First-principles data

We ran rev-vdW-DF2 on solid Fe(C8H10O4)(CO)3 (C8H10O4 has SMILES C=C(C(=C)C(=O)OC)C(=O)OC) (molecular crystal, space group P21/c, 4 formula units per primitive cell) (remark: this method missed its lab check on differences between like compounds; probably too high, as the crystal has no thermal expansion or disorder) and found that its entropy of sublimation at 298 K and 1 bar is 237 J/(mol K). We ran rev-vdW-DF2 on solid Cr(C4H7)(C5H5)(CO)2 (C4H7 has SMILES C=C([CH2-])C) (molecular crystal, space group P21/c, 4 formula units per primitive cell) (remark: this method missed its lab check on differences between like compounds; probably too high, as the crystal has no thermal expansion or disorder) and found that its entropy of sublimation at 298 K and 1 bar is 208 J/(mol K). When solid Fe(C11H11ClSi) (C11H11ClSi has SMILES C[Si](Cl)(c1ccc[cH-]1)c1ccc[cH-]1) (molecular crystal, space group Cc, 2 formula units per primitive cell) is calculated with rev-vdW-DF2 (remark: this method missed its lab check on differences between like compounds; probably too high, as the crystal has no thermal expansion or disorder), the entropy of sublimation at 298 K and 1 bar is 193 J/(mol K).